First-principles data

* Ti3Ir2Sn3 in P-62m, hexagonal: r2SCAN meta-GGA bulk modulus 149 GPa
* Sr3PbCl8 in I4/mmm: r2SCAN+rVV10 shifted to the HSE06 gap refractive index at long wavelengths 1.80, electronic permittivity 3.25, refractive index at 589 nm 1.84, birefringence at long wavelengths 0.001, birefringence at 589 nm 0.001, Abbe number 34
* Tl3Sr2USe6 in C2/m, monoclinic: r2SCAN+rVV10 mean electron mass 6.50 electron masses
* Am(BF4)2 in C2/m, monoclinic: r2SCAN meta-GGA mean electron mass 0.72 electron masses